Calculated properties

## dissociative electron attachment to gas-phase BH2I yielding I⁻ and BH2
PBE0-D3(BJ)//ωB97X-D3(BJ) results
remark: not checked against measurements
minimum energy thermochemically required for the reaction at 0 K: 0.75 eV

## ion-pair production in the gas phase (e + MoOS → MoO⁺ + S⁻ + e)
r2SCAN-D4//ωB97X-D3(BJ) results
remark: not checked against measurements; a ground state's spin is unsure
minimum energy thermochemically required for the reaction at 0 K: 10.46 eV

## the gas-phase dissociative electron attachment e⁻ + PO2(OH) → PO2⁻ + OH
CCSD(T)//ωB97X-D3(BJ) results
remark: not checked against measurements
minimum energy thermochemically required for the reaction at 0 K: 1.14 eV

## gas-phase dissociative electron attachment e⁻ + AlCl(NEt2) → Al(NEt2) + Cl⁻
CCSD(T)//ωB97X-D3(BJ) results
remark: not checked against measurements
minimum energy thermochemically required for the reaction at 0 K: -0.21 eV

## H-atom loss on electron ionization of gaseous ZnHF (products: ZnF⁺ + H + 2 e⁻)
CCSD(T)//ωB97X-D3(BJ) results
remark: not checked against measurements
minimum energy thermochemically required for the reaction at 0 K: 12.82 eV

## the gas-phase dissociative ionization e⁻ + Hf(tBu)Cl3 → HfCl3⁺ + tBu + 2 e⁻
PBE0-D3(BJ)//ωB97X-D3(BJ) results
remark: not checked against measurements
minimum energy thermochemically required for the reaction at 0 K: 10.60 eV

## ion-pair production in the gas phase (e + CrF4 → CrF3⁺ + F⁻ + e)
PBE0-D3(BJ)//ωB97X-D3(BJ) results
remark: not checked against measurements
minimum energy thermochemically required for the reaction at 0 K: 11.86 eV

## ion-pair production in the gas phase (e + SiBr2I → SiBrI⁺ + Br⁻ + e)
CCSD(T)//ωB97X-D3(BJ) results
remark: not checked against measurements
minimum energy thermochemically required for the reaction at 0 K: 7.84 eV